{"compound": "Pca2_1 ZrO2(001) ferroelectric capacitor with Si-terminated NiSi2(001) electrodes under short-circuit boundary conditions", "system": "8 cation layers thick, fluorite-type NiSi2 strained to match the film, abrupt interfaces, single domain, polarization relative to cubic fluorite", "method": "LDA on r2SCAN+rVV10 geometries", "remark": "the same calculation in r2SCAN+rVV10 missed its lab check; the electrode is strained by up to 5.8%; an electrode reconstructed; includes any change in the interface's bonding", "electron barrier change ΔΦn upon polarization switching (away from the electrode minus toward it) [eV]": 0.04}
{"compound": "Cu(111)/w-GaN(0001)/Cu(111) capacitor in short circuit", "system": "8-cation-plane slab, fcc Cu epitaxially strained to the slab, atomically abrupt contacts, no domain walls", "method": "LDA on r2SCAN+rVV10 geometries", "remark": "the same calculation in r2SCAN+rVV10 missed its lab check; includes any change in the interface's bonding", "electron barrier change ΔΦn upon polarization switching (away from the electrode minus toward it) [eV]": -0.06}
{"compound": "orthorhombic (Pca2_1) Hf0.5Zr0.5O2(111) ferroelectric capacitor with Ru(0001) electrodes at zero bias", "system": "6 cation planes thick, ordered alloy, hcp Ru strained to fit the film, abrupt single-domain model, polarization counted from cubic fluorite, with 1/2 F added for each outermost cation at its top interface, at the top electrode", "method": "LDA on r2SCAN+rVV10 geometries", "remark": "the same calculation in r2SCAN+rVV10 missed its lab check; includes any change in the interface's bonding", "electron barrier change ΔΦn upon polarization switching (away from the electrode minus toward it) [eV]": -0.31}
{"compound": "Pca21 ZrO2(001) capacitor with VO2-terminated SrVO3(001) electrodes under short-circuit boundary conditions", "system": "8 cation planes thick, cubic perovskite SrVO3 strained to fit the film, abrupt single-domain model, polarization counted from cubic fluorite", "method": "r2SCAN+rVV10", "remark": "this method missed its lab check; the electrode is strained by up to 6.3%; an electrode reconstructed; sensitive to spin; includes any change in the interface's bonding", "electron barrier change ΔΦn upon polarization switching (away from the electrode minus toward it) [eV]": -1.08, "Φn(P away from electrode) − Φn(P toward electrode), scaled to a thick film [eV]": -0.82, "λ_eff [Å]": -0.067}
{"compound": "shorted capacitor of polar (Pca21) Hf0.5Zr0.5O2 (001) on Ti-ended TiN(111) and under W(110)", "system": "8 cation planes thick, ordered alloy, rock-salt TiN and bcc W strained to fit the film, abrupt single-domain model, polarization counted from cubic fluorite, at the bottom electrode", "method": "r2SCAN+rVV10", "remark": "this method missed its lab check; includes any change in the interface's bonding", "electron barrier change ΔΦn upon polarization switching (away from the electrode minus toward it) [eV]": 0.64, "Φn(P away from electrode) − Φn(P toward electrode), scaled to a thick film [eV]": 0.65, "λ_eff [Å]": 0.053}
{"compound": "a shorted capacitor of polar (Pca21) Hf0.5Zr0.5O2 (001) between Mo(110) electrodes", "system": "8 cation planes thick, ordered alloy, bcc Mo strained to fit the film, abrupt single-domain model, polarization counted from cubic fluorite, with Nb in place of all the outermost cations and 1/2 O added for each outermost cation at its top interface, at the bottom electrode", "method": "LDA on r2SCAN+rVV10 geometries", "remark": "the same calculation in r2SCAN+rVV10 missed its lab check; includes any change in the interface's bonding", "electron barrier change ΔΦn upon polarization switching (away from the electrode minus toward it) [eV]": 0.20}
{"compound": "tetragonal PbZr0.5Ti0.5O3(001) film (space group P4mm) between two short-circuited IrO2-terminated SrIrO3(001) electrodes", "system": "17 cation planes thick, ending in PbO, ordered alloy, cubic perovskite SrIrO3 strained to fit the film, abrupt single-domain model", "method": "r2SCAN+rVV10", "remark": "this method missed its lab check; sensitive to spin; includes any change in the interface's bonding", "electron barrier change ΔΦn upon polarization switching (away from the electrode minus toward it) [eV]": 1.21, "Φn(P away from electrode) − Φn(P toward electrode), scaled to a thick film [eV]": 1.37, "λ_eff [Å]": 0.072}
{"compound": "short-circuited Al/KNbO3/Al heterostructure (tetragonal P4mm film, all layers (001)-oriented)", "system": "16 cation planes thick, ending in NbO2 below and KO above, fcc Al strained to fit the film, abrupt single-domain model, at the bottom electrode", "method": "r2SCAN+rVV10", "remark": "this method missed its lab check; an electrode reconstructed; sensitive to the k-mesh; carriers spilled into the film in r2SCAN+rVV10, so barriers and fields reflect a pinned band edge, not the interface; includes any change in the interface's bonding", "electron barrier change ΔΦn upon polarization switching (away from the electrode minus toward it) [eV]": 0.03, "Φn(P away from electrode) − Φn(P toward electrode), scaled to a thick film [eV]": 0.04, "λ_eff [Å]": 0.004}
{"compound": "wurtzite-phase AlN (0001) layer between two grounded Zr (0001) contacts", "system": "8 cation planes thick, hcp Zr strained to fit the film, single domain", "method": "TASK on r2SCAN+rVV10 geometries", "remark": "the same calculation in r2SCAN+rVV10 missed its lab check; an electrode reconstructed; an interface reacted; includes any change in the interface's bonding", "electron barrier change ΔΦn upon polarization switching (away from the electrode minus toward it) [eV]": -0.59}
{"compound": "short-circuited Rh(111)/Hf0.5Zr0.5O2(111)/Rh(111) capacitor with the film in the ferroelectric Pca2_1 phase", "system": "6 cation layers thick, ordered alloy, fcc Rh strained to match the film, abrupt interfaces, single domain, polarization relative to cubic fluorite", "method": "TASK on r2SCAN+rVV10 geometries", "remark": "the same calculation in r2SCAN+rVV10 missed its lab check; includes any change in the interface's bonding", "electron barrier change ΔΦn upon polarization switching (away from the electrode minus toward it) [eV]": -0.10}
{"compound": "shorted capacitor of wurtzite Al0.67Sc0.33N (0001) on Ti-ended TiN(111) and under Ru(0001)", "system": "8 cation planes thick, ordered alloy with zigzag chains of the rarer cation, rock-salt TiN and hcp Ru strained to fit the film, abrupt single-domain model, at the top electrode", "method": "PBEsol on r2SCAN+rVV10 geometries", "remark": "the same calculation in r2SCAN+rVV10 missed its lab check; the bottom electrode is strained by up to 5.6%; includes any change in the interface's bonding", "electron barrier change ΔΦn upon polarization switching (away from the electrode minus toward it) [eV]": -0.05}
{"compound": "a shorted capacitor of polar (Pca21) HfO2 (001) between Si-ended WSi2(001) electrodes", "system": "8 cation planes thick, tetragonal WSi2 strained to fit the film, abrupt single-domain model, polarization counted from cubic fluorite", "method": "TASK on r2SCAN+rVV10 geometries", "remark": "the same calculation in r2SCAN+rVV10 missed its lab check; includes any change in the interface's bonding", "electron barrier change ΔΦn upon polarization switching (away from the electrode minus toward it) [eV]": -0.76}
{"compound": "short-circuited Ta(001)/Hf0.5Zr0.5O2(001)/Ta(001) capacitor with the film in the ferroelectric Pca2_1 phase", "system": "8-cation-layer monodomain ordered-alloy film, abrupt interfaces, body-centered cubic tantalum strained to match, cubic fluorite as the polarization reference", "method": "spin-polarized r2SCAN+rVV10 on geometries relaxed without spin", "remark": "the same calculation in r2SCAN+rVV10 missed its lab check; includes any change in the interface's bonding", "electron barrier change ΔΦn upon polarization switching (away from the electrode minus toward it) [eV]": 0.36}
{"compound": "short-circuited TiB2(0001)/Al0.67Sc0.33N(0001)/TiB2(0001) capacitor with a wurtzite film and Ti-terminated electrodes", "system": "8-cation-layer monodomain film, minority cations ordered in zigzag chains, sharp interfaces, AlB2-structure TiB2 electrodes strained to the film lattice", "method": "PBEsol on r2SCAN+rVV10 geometries", "remark": "the same calculation in r2SCAN+rVV10 missed its lab check; the electrode is strained by up to 6.8%; sensitive to spin; includes any change in the interface's bonding", "electron barrier change ΔΦn upon polarization switching (away from the electrode minus toward it) [eV]": -1.02}
{"compound": "short-circuited RuO2(101)/GaN(0001)/RuO2(101) capacitor with a wurtzite film and O-terminated electrodes", "system": "single-domain film, 8 cation layers, strained rutile RuO2 contacts lattice-matched to the film", "method": "RPBE on r2SCAN+rVV10 geometries", "remark": "the same calculation in r2SCAN+rVV10 missed its lab check; the electrode is strained by up to 5.2%; an electrode reconstructed; an interface reacted; includes any change in the interface's bonding", "electron barrier change ΔΦn upon polarization switching (away from the electrode minus toward it) [eV]": 0.74}
{"compound": "orthorhombic (Pca2_1) Hf0.5Zr0.5O2(001) ferroelectric capacitor with W(110) electrodes at zero bias", "system": "8 cation planes thick, ordered alloy, bcc W strained to fit the film, abrupt single-domain model, polarization counted from cubic fluorite, with 1 O removed for each outermost cation at its top interface, at the top electrode", "method": "PBEsol with a finer k-mesh on r2SCAN+rVV10 geometries", "remark": "the same calculation in r2SCAN+rVV10 missed its lab check; includes any change in the interface's bonding", "electron barrier change ΔΦn upon polarization switching (away from the electrode minus toward it) [eV]": 0.88}
{"compound": "short-circuited Pt/PbTiO3/Pt heterostructure (tetragonal P4mm film, all layers (001)-oriented)", "system": "21 cation planes thick, ending in PbO, fcc Pt strained to fit the film, abrupt single-domain model", "method": "PBEsol with a finer k-mesh on r2SCAN+rVV10 geometries", "remark": "the same calculation in r2SCAN+rVV10 missed its lab check; includes any change in the interface's bonding", "electron barrier change ΔΦn upon polarization switching (away from the electrode minus toward it) [eV]": 0.32}
{"compound": "short-circuited Al/PbTiO3/Al heterostructure (tetragonal P4mm film, all layers (001)-oriented)", "system": "17 cation planes thick, ending in TiO2, fcc Al strained to fit the film, abrupt single-domain model", "method": "RPBE on r2SCAN+rVV10 geometries", "remark": "the same calculation in r2SCAN+rVV10 missed its lab check; sensitive to the k-mesh; carriers spilled into the film in r2SCAN+rVV10, so barriers and fields reflect a pinned band edge, not the interface; includes any change in the interface's bonding", "electron barrier change ΔΦn upon polarization switching (away from the electrode minus toward it) [eV]": 0.17}
{"compound": "wurtzite-phase Al0.75Sc0.25N (0001) layer between two grounded Hf (0001) contacts", "system": "hcp hafnium contacts strained to fit a film 8 cation layers thick, ordered alloy with the less common cation in zigzag chains, single polarization domain", "method": "TASK on r2SCAN+rVV10 geometries", "remark": "the same calculation in r2SCAN+rVV10 missed its lab check; an interface reacted; includes any change in the interface's bonding", "electron barrier change ΔΦn upon polarization switching (away from the electrode minus toward it) [eV]": -0.87}
{"compound": "zero-bias junction of FE Hf0.5Zr0.5O2(001) (Pca2_1) with N-terminated VN(111) on both sides", "system": "thickness: 8 cation planes, alloy: ordered, electrodes: VN (B1) strained to the film, model: abrupt single-domain, P reference: cubic fluorite", "method": "PBEsol on r2SCAN+rVV10 geometries", "remark": "the same calculation in r2SCAN+rVV10 missed its lab check; an electrode reconstructed; sensitive to spin; includes any change in the interface's bonding", "electron barrier change ΔΦn upon polarization switching (away from the electrode minus toward it) [eV]": -0.96}
{"compound": "short-circuited TaN(111)/ZnO(0001)/TaN(111) capacitor with a wurtzite film and N-terminated electrodes", "system": "single-domain film of 8 cation layers, sharp interfaces, rocksalt TaN electrodes strained to the film lattice", "method": "r2SCAN+rVV10", "remark": "this method missed its lab check; an electrode reconstructed; sensitive to the k-mesh; carriers spilled into the film in r2SCAN+rVV10, so barriers and fields reflect a pinned band edge, not the interface; includes any change in the interface's bonding", "electron barrier change ΔΦn upon polarization switching (away from the electrode minus toward it) [eV]": -0.70, "Φn(P away from electrode) − Φn(P toward electrode), scaled to a thick film [eV]": -0.68, "λ_eff [Å]": -0.035}
{"compound": "a shorted capacitor of polar (Pca21) Hf0.5Zr0.5O2 (001) between Ni(110) electrodes", "system": "8 cation planes thick, ordered alloy, fcc Ni strained to fit the film, abrupt single-domain model, polarization counted from cubic fluorite", "method": "LDA on r2SCAN+rVV10 geometries", "remark": "the same calculation in r2SCAN+rVV10 missed its lab check; includes any change in the interface's bonding", "electron barrier change ΔΦn upon polarization switching (away from the electrode minus toward it) [eV]": -0.51}
{"compound": "a shorted capacitor of wurtzite AlN (0001) between MoSi2(110) electrodes", "system": "8 cation planes thick, tetragonal MoSi2 strained to fit the film, abrupt single-domain model", "method": "RPBE on r2SCAN+rVV10 geometries", "remark": "the same calculation in r2SCAN+rVV10 missed its lab check; an electrode reconstructed; includes any change in the interface's bonding", "electron barrier change ΔΦn upon polarization switching (away from the electrode minus toward it) [eV]": 0.05}
{"compound": "Pt(111)/w-Al0.86Sc0.14N(0001)/Pt(111) capacitor in short circuit", "system": "single-domain ordered-alloy slab with 8 cation planes, minority cations forming zigzag chains, fcc platinum strained to fit the slab, atomically abrupt interfaces", "method": "RPBE on r2SCAN+rVV10 geometries", "remark": "the same calculation in r2SCAN+rVV10 missed its lab check; includes any change in the interface's bonding", "electron barrier change ΔΦn upon polarization switching (away from the electrode minus toward it) [eV]": -0.21}